Calculated properties

the Ga$_{0.4375}$Al$_{0.5625}$P–Ga$_{0.9375}$Al$_{0.0625}$P heterointerface on GaP(001) was studied in HSE06 + spin-orbit coupling, where its electron barrier from the first layer into the second equals 0.303 eV, its hole barrier from the first layer into the second equals -0.289 eV, its calculated first layer's gap equals 2.211 eV and its calculated second layer's gap equals 2.225 eV.
Within r²SCAN+rVV10, the RbSmO$_2$ (10-14)/AlP (110) interface is found to have a work of separation of 0.98 J/m², a shortest distance across of 1.77 Å and an interface dipole of -3.31 eV.
the Mg$_2$PN$_3$ (100)/rhombohedral GeTe (11-20) interface was studied in r²SCAN+rVV10, where its work of separation equals 0.74 J/m², its shortest distance across equals 1.94 Å and its interface dipole equals -1.66 eV.
Within r2SCAN, a crystalline W gate on a-Al$_2$O$_3$, with 2 interfacial O atoms per nm² (remark: a learned potential made the glass) is found to have a work function of the parted electrode of 4.890 eV and a unrelaxed work of separation of 2.042 J/m².